Calculated properties

formula	space group	system	theory	remark	result	experiment
imiterite (Ag2HgS2)	P21/c	(010) surface, 11.8 Å film	DFT-HSE06	-	mean distance to the nearest neighbour 2.443 Å; distance between the film's outermost nuclei 10.30 Å; shortest distance between two atoms 2.379 Å	-
rhombohedral AgMnSe2(11-20) surface	R3m	7.3 Å slab	DFT-HSE06	not the ground state	ionization energy 5.40 eV	-
tetragonal SrCrF4	I4/mcm	neutral Cr on the Sr site (Cr_Sr), 24 atoms/cell	LAK	-	net spin moment of the cell 20 μB; largest spin moment on one atom 3.778 μB	-
GaP	P42/mnm	-	DFT-r2SCAN	-	formation energy -0.43 eV per atom	GaP (zincblende, F-43m): formation enthalpy -100.2 kJ/mol, or -0.5193 eV/atom (298 K)
monoclinic Ti2IrGe2(001) surface	C2/m	8.4 Å slab	DFT-PBEsol	-	surface energy 1.53 J/m²	-
triclinic NbSe2IBr	P-1	-	r2SCAN+rVV10	-	theoretical band gap 1.14 eV	-
orthorhombic Ni4AlGe	Pmc21	Tl at the Al position (Tl_Al), 1 out of 4	WC	doubtful: it includes the strain energy of another functional's geometry	substitution energy 2.89 eV	-
Mg3V2O8	Cmce	Hf substituting for V, 1 in 4	DFT-r2SCAN	-	lattice constant a 6.109 Å; lattice constant b 11.54 Å; lattice constant c 8.438 Å; mean distance from the doped site to its 4 nearest neighbours 1.951 Å; change in volume per atom 3.969 %	-
tetragonal Rb2CoF4(001) surface	I4/mmm	6.8 Å slab	DFT-PBEsol	-	work function 2.33 eV	-
Ba2RuFeO6	Fm-3m	Os substituting for Fe, 1 in 4	DFT-r2SCAN	not the ground state; doubtful	density of states within about 0.4 eV of the Fermi level 0.286 states/eV per atom; spin polarisation near the Fermi level -46.80 %; net spin moment of the cell 22.23 μB; largest spin moment on one atom 3.930 μB	-
orthorhombic AlGaTiO5	Cmc21	-	DFT-r2SCAN	-	volume 10.7 Å³ per atom	-
trigonal Ni2In3	P-3m1	Ta at the Ni position (Ta_Ni), 1 out of 12	r2SCAN+rVV10	doubtful	substitution energy 2.32 eV	-
monoclinic Hf4FeNiAs2	Pm	-	DFT-PBEsol	-	density of states within about 0.4 eV of the Fermi level 0.714 states/eV per atom	-
orthorhombic Mg3Au2In(110) surface	Pmc21	11.9 Å slab	DFT-HSE06	-	work function 3.83 eV	-
orthorhombic Si4C3Ge	Pmn21	neutral Si monovacancy (V_Si) (next to 3 C and 1 Ge), 32 atoms/cell	DFT-HSE06	-	density of states within about 0.4 eV of the Fermi level 0.087 states/eV per atom	-
monoclinic PbMnBr4	P2/m	-	LDA+U	-	electron effective mass 0.49 electron masses	-